Formula; Symmetry; Case; Functional; Remark; Result
InGaZnO4; P2/m, #10; Li_Zn-Mg_Zn pair, Ga and Zn ordered in rows, charge -1, atom: O with 2 Ga at 1.87 Å, 1 Li at 2.03 Å and 1 Mg at 2.15 Å, 2.0 Å from the defect; PBEsol ΔSCF on r2SCAN geometries; such values missed their lab check; "O 1s core-level shift relative to the same site in the perfect crystal -0.62 eV; ΔE_B(O 1s) relative to the perfect-crystal O site average -0.36 eV"
hydroxylated α-cristobalite SiO2(101) (single silanols, 4.9 OH/nm²); -; "band of the skeletal bend at C bonded to Mo and O (mixed with the skeletal bend at Mo bonded to five C and O; the highest in wavenumber of 4 such; 2 modes per cell) at the reacting site after the step Mo(CO)6 → Mo(CO)5* + CO, 1.6 nm² cell"; PBEsol; "such values missed their lab check in r2SCAN+rVV10; the product may have lower forms"; mean harmonic wavenumber weighted by IR intensity 602 1/cm